DFT results

Calculations on a surface Ru atom (bonded to 9 Ru, and to N of the adsorbate; 1.2 Å below the adsorbate-free surface's top heavy atom) beside reacted N2O (split into N2 (on Ru) and O (on Ru)) on Ru(0001), with a quarter layer of O in hcp hollows (2×2) (coverage 0.99 per nm²) with PBEsol ΔSCF on r2SCAN+rVV10 geometries (remark: other products may be lower) yield a Ru 3d5/2 binding energy (referenced to the Fermi level, calibrated to one measured line) of 279.84 eV and a ruthenium 3d5/2 core-electron binding energy shift (ΔCEBE) from the same level in the substrate of -0.15 eV.